First-principles data

formula & symmetry & system & theory & remark & result & observed \\
\hline
antimony sulfide & No. 164 & - & vdW-DF3-opt1 & - & theoretical direct gap E_g,dir 0.348 eV & Sb2S3 (Pnma): smallest direct gap = 1.72 eV (single crystal, direct, optical absorption) \\
cubic strontium chloride & - & - & DFT (PBEsol) & - & incompressibility 38 GPa & bulk modulus = 37.04 GPa (fluorite, single crystal, 300 K, isothermal, resonance) \\
BaGa3La2 & No. 123 & - & BLYP & - & cell volume per atom 31.1 A^3/atom & - \\
BiCs2Mg2P & No. 99 & - & DFT (r2SCAN) & without LO-TO splitting & highest Γ-point phonon frequency 286 cm-1 & - \\
LiPRuTi & No. 216 & - & M08-SO & - & theoretical E_g 4.18 eV & - \\
AuCuInGaTe2Se2 & P1 & - & hybrid DFT (HSE06) & - & cell volume per atom 27.4 A^3/atom & - \\
BiIn4Sb3 & No. 107 & - & r2SCAN+D3(BJ) & without LO-TO splitting & highest Γ-point phonon frequency 157 cm-1 & - \\
lithium peroxide & No. 136 & -0.8% [100] uniaxial strain & DFT (PBEsol) & - & lowest Γ-point phonon frequency excluding acoustic modes (imaginary reported as negative) 116.2 cm-1 & - \\
SSc2 & No. 164 & - & vdW-DF-cx & - & lowest Γ-point phonon frequency excluding acoustic modes (imaginary reported as negative) 177.8 cm-1 & - \\
PtRhAl2 & I-4m2 & - & DFT (PBEsol) & - & orientation-averaged ρλ product 10.75 10⁻¹⁶ Ω m²; ρ_0λ within the basal plane 9.819 10⁻¹⁶ Ω m²; ρλ figure of merit for c-axis transport 13.25 10⁻¹⁶ Ω m²; polycrystalline Poisson's ratio ν (Hill average) 0.418 & - \\
MgCaTe2 & P4/mmm & - & DFT-LDA & without LO-TO splitting & highest Γ-point phonon frequency 209 cm-1 & - \\
YSc5WO12 & P1 & +1% biaxial strain in the (001) plane & DFT (PBEsol) & - & strain energy E_s 2.034 meV per atom; average in-plane stress (σ_xx + σ_yy)/2 (tensile > 0) 2.801 GPa & - \\